Computed values

compound & symmetry & case & theory & remark & result \\
\hline
the gas-phase dissociation SiH2MeCl → SiH2Cl + CH3 & - & - & ωB97M-V//ωB97X-D3(BJ) & not checked against measurements & BDE at 0 K 3.94 eV \\
orthorhombic Si$_{2}$CN$_{4}$ & Aea2 & Al substitutional on C (AlC) & DD-RSH-CAM & - & nearest-neighbour distance d$_{NN}$ of Al (neighbour: N), charge -1 1.64 angstrom; Al dopant offset from the lattice site at q = -1 0.08 angstrom \\
reaction Al(C2H5)(EtCp)* → Al(EtCp)* + C2H5* on Al-terminated RuAl(100) & - & - & rev-vdW-DF2 & this method puts whole depositions too far uphill & energy of reaction with all species adsorbed separately 0.39 eV \\
beta-Ga$_{2}$O$_{3}$ & C2/m & F substitutional on O adjacent to a Ga vacancy (FO–VGa), charge -1, spin 1/2, on the Ga site with 4 O at a mean 1.84 Å and the O site with 3 Ga at a mean 1.91 Å, about Cs symmetry, nucleus: O with 2 Ga at 1.97 to 1.98 Å, with the most spin & PBEsol on HSE06 geometries & - & Fermi contact hyperfine coupling a$_{iso}$ of ¹⁷O -26.1 MHz; axial component of the ¹⁷O hyperfine tensor, (A∥ − A$_{iso}$)/2 -108 MHz; ¹⁷O quadrupolar coupling constant C$_{Q}$ -10.5 MHz; integrated spin magnetization in the atom's Voronoi volume 0.745 electrons \\